Calculated properties

PBEsol gives monoclinic ordered Cs₀.₅K₀.₅AgO₂ (space group C2) (-3% biaxial strain in the (001) plane) a mean atomic volume of 21.3 Å³ per atom. r2SCAN gives tetragonal ordered W₀.₅Mo₀.₅Pt (space group P4/mmm) (on the lattice of WMoRh2) (remark: doubtful) a c-axis resistivity scaling figure of merit (ρ0λ) of 8.966 10⁻¹⁶ Ω m². PBEsol gives monoclinic AgZn₄Al₂ (space group C2/m) a lowest zone-center optical phonon frequency (negative if imaginary) of -38.81 1/cm. LAK gives InGa3P2Sb2 (space group Pm) (remark: doubtful: it includes the strain energy of another functional's geometry) a ΔEf of -0.28 eV per atom. HSE03 gives rhombohedral V₂InN (space group R3̄m) a mean atomic volume of 13.0 Å³ per atom. HSE06 gives rhombohedral dysprosium aluminate (space group R3̄c) a maximum local spin moment of 4.932 μ_B. Measurements on DyAlO3 (Pnma) find an ordered moment of 8.2 μB (for Dy, 1.5 K). HISS gives tetragonal ordered Sn₀.₅Ge₀.₅O₂ (space group P4̄2₁m) a calculated band gap of 4.59 eV. PBEsol gives orthorhombic Mg₂ZnO₃ (space group Immm) (+0.8% uniaxial strain along [001]) an energy relative to the unstrained structure of 0.396 meV/atom and a uniaxial stress (tension positive) of 2.094 GPa.